First-principles data

H₂PO₄⁻ attack on SiF₃-OH in aqueous solution with Si–O bond cleavage, associative pathway, 3 additional explicit waters, etchant concentration 1 mol/L | PBE0-D3(BJ)/SMD//B3LYP-D4 (remark: this method missed its lab check; the change with temperature is unreliable) | log10 of the Eyring rate per bond in s⁻¹ (80 °C, 1 mol/L of etchant): 6.7 | log10 of the Eyring rate per bond in s⁻¹ (160 °C, 1 mol/L of etchant): 7.1
the aqueous cleavage of the Ge-Si bond of GeH2(SiH3)-SiH3 (a cluster model of SiGe) by HF, 2 further explicit waters, etchant at 1 mol/L, direct path with no adduct | LC-ωPBE-D3(BJ)/SMD//B3LYP-D4 (remark: this method missed its lab check) | Gibbs energy of the reactant complex relative to the separated reactants (25 °C): 30.3 kJ/mol | Gibbs energy of the transition state relative to the separated reactants (Ge-F forms, Ge-Si breaks and 3 H transfers, 25 °C): 199.3 kJ/mol | Gibbs energy of the product complex relative to the separated reactants (25 °C): 26.3 kJ/mol
conversion of adsorbed H₂O to adsorbed OH plus adsorbed hydrogen on Ir(211) covered beforehand by 1.6 hfac per nm², 1.82 nm² cell, hfac: hexafluoroacetylacetonate | rev-vdW-DF2 (remark: this method missed its lab check on clean surfaces' barriers; the clean surface's cell may differ in width) | energy of the transition state less that on the clean surface, both relative to the gas: -0.05 eV
HfO₂(001) (monoclinic, hydroxylated, 7.6 bridging OH/nm²), band of the bend of OH bonded to two Hf (the 3rd highest in wavenumber of 3 such; 3 modes per cell) at the reacting site before the step O-H* + O-HfCl3* → (O)2HfCl2* + HCl (earlier: HfCl4 binds at O-H and loses Cl as HCl; one surface proton had also moved), 1.1 nm² per periodic cell | r2SCAN+rVV10 (remark: such values missed their lab check in r2SCAN+rVV10) | harmonic wavenumber (intensity-weighted mean): 753 cm-1 | harmonic wavenumber with D in place of H: 568 cm-1
CH₃CH(CH₃)OH adsorbed on (110)-oriented molybdenum after prior adsorption of 2.3 C₅H₅ groups per nm², slab cell with a surface area of 1.75 nm² | RPBE//rev-vdW-DF2 (remark: the same calculation in rev-vdW-DF2 missed its lab check on clean surfaces; the clean surface's cell may differ in width) | change in adsorption energy from the clean surface (positive if weaker): 0.66 eV
amorphous SiO2 with 4.1 OH per nm², band of the C-C stretch of CH2 bonded to C and Si (mixed with the C-C stretch of CH3 bonded to C; rock of CH3 bonded to C; one mode per cell) at the reacting site before the step O-H* + O-Si(nPr)Cl2* → (O)2Si(nPr)Cl* + HCl (earlier: Si(nPr)Cl3 binds at O-H and loses Cl as HCl), 1.5 nm² cell | r2SCAN+rVV10 (remark: such values missed their lab check in r2SCAN+rVV10; one small patch, and a learned potential made the glass) | harmonic wavenumber: 908 cm-1 | harmonic wavenumber with D in place of H: 727 cm-1
α-Al2O3 in R-3c, Zr on Al's site next to Zr on Al's site, charge +1, spin 1/2, about D3 symmetry | DD-PBE0 on HSE06 geometries | net spin on all the Al atoms: 0.02 electrons | net spin on all the O atoms: 0.28 electrons | net spin on all the Zr atoms: 0.70 electrons
amorphous indium gallium zinc oxide with an atomic ratio of In:Ga:Zn = 3:2:1, Zn atom (bonded to 4 O at 1.91 to 2.12 Å), quenched, defect-free, sample ID 4 | HSE06 on r2SCAN geometries (remark: such values missed their lab check; a learned potential made the glass) | quadrupole coupling C_Q of ⁶⁷Zn: 32.5 MHz